First-principles data

crystal, case, method, remark, "ε_r^S (static, mean)", "static κ normal to the film at fixed strain, in-plane fourfold axis", lowest principal clamped static permittivity ε^S, middle eigenvalue of the static dielectric tensor at fixed strain, highest principal static k value at fixed strain
charge-compensated Gd-doped tetragonal ZrO₂ (P42/nmc) with Gd on 6.25% of cation sites and vacancies on 1.56% of O sites, "clamped to the polar phase's (001) plane at 0% biaxial strain, in its own lowest orientation, one quasi-random Zr30Gd2O63 cell", GGA-PBEsol, the same calculation in r2SCAN+rVV10 missed its lab check, 50.8, 66.1, 21.8, 58.7, 71.9